Calculated properties

r2SCAN predicts that titanium nitride (space group Fm-3m) (tensile loading in the [111] direction, uniaxial stress state) (remark: past the first instability in r2SCAN) has a length of the most stretched Ti–N bond at 15% tensile strain of 2.191 Å.